First-principles data

ordered Al0.5Ga0.5PTe2Se2 in P1, [100] axis strained uniaxially by +1% by PBEsol => volume 28.3 A^3/atom
ReW2S6 in P-6m2 by rVV10 => volume 19.0 A^3/atom